[PBEsol] monoclinic (P21/c) HfO2 with Cd on 3.12% of the cation sites and compensating vacancies on 1.56% of the O sites, stress-free, one quasi-random Hf31CdO63 cell (remark: not checked against measurements): calculated E_g (counting any defect levels) = 3.59 eV
[HSE06] Pca21-phase Hf0.5Zr0.5O2 doped with 6.25% Y and 6.25% Sc (cation-site basis) and containing 3.12% compensating O vacancies (O-site basis), zero stress, one Hf14Zr14Y2Sc2O62 special quasirandom structure (SQS) (remark: not checked against measurements; the polar phase is strongly distorted): calculated E_g (counting any defect levels) = 5.40 eV
[HSE06 on r2SCAN+rVV10 geometries] Ce-substituted Pca2₁ ZrO2, 6.25% of cation sites, (111) film, 0% biaxial strain, Zr30Ce2O64 SQS cell, homogeneous polarization switching with polar and spacer layers interchanged: calculated E_g (at the transition state) = 4.14 eV
[HSE06 on r2SCAN+rVV10 geometries] t-Hf0.5Zr0.5O2:Ba (P42/nmc) with 3.12% Ba on the cation sublattice and 1.56% charge-compensating V_O on the O sublattice, coherent with the (001) plane of the polar phase at 0% biaxial strain, in its own most stable orientation, one SQS supercell (Zr16Hf15BaO63) (remark: not checked against measurements; the tetragonal cell is distorted, and is tetragonal only on average): calculated E_g (counting any defect levels) = 5.58 eV
[HSE06 on r2SCAN+rVV10 geometries] rutile-phase TiO2 doped substitutionally with 1 Al in place of Ti and interstitially with 1 H per 8 formula units, (101) film strained to lattice-match MoO2, minimum-energy configuration among those sampled, P1 space group (remark: not checked against measurements; for one orientation of the dopants): calculated E_g = 3.85 eV
[r2SCAN+rVV10] (31-40)-oriented 180° domain wall in BN with the wurtzite structure, array of kinks spaced 3.5 cells apart on an IDB*, wall moves as the kinks move, +2% equibiaxial strain in the (0001) plane (remark: not checked against measurements; small changes of the gap are unreliable): calculated E_g (of a single domain, on the supercell's k-mesh) = 5.90 eV, calculated E_g (with the walls, on the supercell's k-mesh) = 5.84 eV, VBM shift relative to a single domain = -0.01 eV, ΔE_c relative to a single domain = -0.07 eV
[HSE06 on r2SCAN+rVV10 geometries] Ca/Hf co-doped zinc-blende GaN (12.5% Ca and 12.5% Hf, as fractions of cation sites), zero stress, one Ga36Ca6Hf6N48 special quasirandom structure (SQS) (remark: this method missed its lab check): calculated E_g (counting any defect levels) = 2.51 eV
[HSE06 on r2SCAN+rVV10 geometries] 180-degree domain wall lying in (100) in ferroelectric Pca21 HfO2, tetragonal mode not reversed, polar layers shifted ½ cell, strain ⊥ P: 0% along a, -3% along b (remark: not checked against measurements): calculated E_g (of a single domain, on the supercell's k-mesh) = 6.06 eV, calculated E_g (with the walls, on the supercell's k-mesh) = 6.09 eV, VBM shift relative to a single domain = 0.00 eV, ΔE_c relative to a single domain = 0.02 eV
[HSE06 on r2SCAN+rVV10 geometries] zinc- and titanium-codoped wurtzite AlN, with 16.7% and 16.7% of cation sites occupied, respectively, zero external stress, single Al32Zn8Ti8N48 SQS cell, concerted ferroelectric switching via layered hexagonal geometry: calculated E_g (at the transition state) = 1.35 eV
[HSE06 on r2SCAN+rVV10 geometries] α-PbO2-type TiO2 with 1 Mg for Ti and 1 O vacancy in 12 formula units, lowest arrangement found, stress-free, space group P1 (remark: not checked against measurements; the α-PbO2-type cell's phonons weren't tested): calculated E_g = 4.33 eV
[LDA] layered hexagonal (held flat) GaN, clamped to the wurtzite phase's (0001) plane at +1% biaxial strain (remark: the same calculation in HSE06 missed its lab check): calculated E_g = 2.04 eV
[PBEsol] SrSnO3 perovskite, (111)-oriented film under +2% biaxial strain, space group P21/c (remark: not checked against measurements): calculated E_g = 1.78 eV
[DD-PBE0 on r2SCAN+rVV10 geometries] anatase TiO2, (001) film at +2% biaxial strain, space group I41/amd (remark: not checked against measurements): calculated E_g = 3.29 eV
[HSE06 on r2SCAN+rVV10 geometries] wurtzite AlN with La on 33.3% of the cation sites, (0001) film at -2% biaxial strain, one quasi-random Al32La16N48 cell, uniform polarization reversal through the layered hexagonal structure: calculated E_g (at the transition state) = 2.24 eV
[LDA] rutile-structured TiO2 with 2 gadolinium substituted for titanium and 1 missing oxygen atom per 8 formula units, relaxed to zero stress, lowest-energy configuration sampled, SG C2 (remark: not checked against measurements; 4f levels left out): calculated E_g = 2.52 eV
[PBEsol] Ruddlesden-Popper-type Sr2TiO4 with 1 La and 1 Al substituting for Sr and Ti, respectively, per 4 formula units, energetically preferred among the configurations studied, mechanically free, space group No. 25 (Pmm2) (remark: not checked against measurements): calculated E_g = 1.87 eV